Simulation summary

MgZn₅S₅Se (P3m1)
functional: r²SCAN+D3(BJ)-ATM
computed widest gap near the Fermi level: 2.243 eV
computed gap between filled and empty levels: 2.243 eV

TiW4Si10 (I4/mmm), Al substituting for Si (site 5 of 5), 10% Al
functional: r2SCAN
lattice constant a: 3.201 Å
lattice constant c: 40.16 Å
mean distance from the doped site to its 10 nearest neighbours: 2.736 Å
change in volume per atom: 1.570 %

V4AuSiC2 (P-6m2)
functional: rMS-RPBEl
remark: doubtful: it includes the strain energy of another functional's geometry
formation energy: -0.48 eV per atom

La2GaSb4 (P-4m2), neutral B interstitial, 28-atom cell
functional: r2SCAN
density of states within about 0.4 eV of the Fermi level: 0.365 states/eV per atom

HfTiSi₂O₈ (C222)
functional: LDA
computed widest gap near the Fermi level: 2.480 eV
computed gap between filled and empty levels: 2.480 eV

CaPS₃ (R-3), neutral Ca self-interstitial, 40-atom cell
functional: HSE06+D3(BJ)
remark: doubtful: the moment doesn't fit the electron count, so bands are partly filled on this k-mesh
computed widest gap near the Fermi level: 3.275 eV
computed gap between filled and empty levels: 0.000 eV
net spin moment of the cell: 1 μB
largest spin moment on one atom: 0.024 μB

Ba₂SrCaSe₂S₂ (P2/m)
functional: r2SCAN
computed band gap: 2.45 eV

La₄PdAg₃(110) (P4/mmm), 5.3 Å film
functional: HSE06
remark: doubtful: it includes the strain energy of another functional's geometry
surface energy: 0.76 J/m²

Hf2TiC2 (C2/m), (100) surface, 9.5 Å film
functional: PBEsol
surface energy: 2.82 J/m²

V₂CoPd(110) (P4/mmm), 3.7 Å film
functional: HSE12s
computed band gap: 0.00 eV

As₃Se₄ (R-3m)
functional: HSE06+D3(BJ)
density of states within about 0.2 eV of the Fermi level: 0.375 states/eV per atom

HfPd₁₄Al (P4/mmm)
functional: r2SCAN
lattice constant a: 5.555 Å
lattice constant c: 7.819 Å

Au₁₂Ge (Im-3), Cu incorporated on the Au sublattice, 8.33% Cu
functional: r²SCAN-L
density of states within about 0.4 eV of the Fermi level: 0.327 states/eV per atom

SrCuP (P-6m2), Rb incorporated on the Sr sublattice, 1 in 8
functional: vdW-DF2
density of states within about 0.4 eV of the Fermi level: 0.181 states/eV per atom

LiCu₂TaSeS₃ (Cm)
functional: PBEsol
mean electron effective mass: 1.03 electron masses

Y2Rh5As2 (P4/mmm)
functional: HSE06
density of states within about 0.4 eV of the Fermi level: 0.369 states/eV per atom